Calculated properties

## monoclinic hafnia, La<sub>Hf</sub>-Sn<sub>Hf</sub> complex, charge 0, spin 1/2, about C1 symmetry, nucleus: Hf with 7 O at 2.02 to 2.30 Å, 2.16 Å from the atom with the most spin
DD-PBE0 on HSE06 geometries results
remark: the isotropic part lacks core polarization
isotropic hyperfine coupling constant of ¹⁷⁷Hf: -8.79 MHz
axial part (A∥ − A<sub>iso</sub>)/2 of the ¹⁷⁷Hf hyperfine tensor: 1.13 MHz

## tetragonal hafnium silicate (HfSiO<sub>4</sub>) (I4<sub>1</sub>/amd), Bi<sub>Hf</sub> defect, charge 0, spin 1/2, about D2d symmetry, nucleus: Hf with 8 O at 2.10 to 2.29 Å, 3.65 Å from the atom with the most spin, mean of 4 alike
PBEsol on HSE06 geometries results
remark: the isotropic part lacks core polarization
isotropic hyperfine coupling constant of ¹⁷⁷Hf: -3.58 MHz
axial part (A∥ − A<sub>iso</sub>)/2 of the ¹⁷⁷Hf hyperfine tensor: -0.13 MHz

## HZO (HfZrO<sub>4</sub>) (Pc), La<sub>Zr</sub>-La<sub>Zr</sub> complex, polar orthorhombic phase, Hf and Zr in alternate (001) planes, charge -1, spin 1/2, about C1 symmetry, nucleus: Hf with 7 O at 1.98 to 2.30 Å, 3.97 Å from the atom with the most spin
PBEsol on HSE06 geometries results
remark: this charge is never the stable one; the isotropic part lacks core polarization
isotropic hyperfine coupling constant of ¹⁷⁷Hf: 8.85 MHz
axial part (A∥ − A<sub>iso</sub>)/2 of the ¹⁷⁷Hf hyperfine tensor: 5.19 MHz